We ran r²SCAN+rVV10 with HSE06 band edges on monolayer PtSe2 in contact with Ti3C2Cl2 (remark: this method failed a lab check: a barrier's change between two contacts, against spectra) and found that its n-type SBH is 0.538 eV and its p-type SBH is 1.20 eV.
We ran r²SCAN+rVV10 with HSE06 band edges on a CsCl-type NdHg(111)/cubic HfO2(111) Schottky contact (remark: this method failed a lab check: a barrier's change between two metals on one substrate; 4f levels left out) and found that its n-type SBH is 0.734 eV and its p-type SBH is 4.70 eV.